Simulation summary

* a bilayer of α-In2Se3 (fourfold side up) on α-In2Se3 (fourfold side down) sliding from AbBcA BaCcB to AbBcA CbAaC stacking, at -2% biaxial strain, sites lettered from the bottom, anions in capitals: DFT-LDA (remark: not checked against measurements; a layer's own planes slip at some shifts, so it may keep its form only by symmetry; the LDA lacks long-range dispersion) interlayer binding energy 11.08 meV Å⁻²
* 5-layer stack of BN in Ab Ca Bc Cb Ba stacking, registry given bottom first, anions in caps: DFT-LDA (remark: not checked against measurements; the LDA lacks long-range dispersion) areal binding energy per interlayer interface 10.24 meV Å⁻²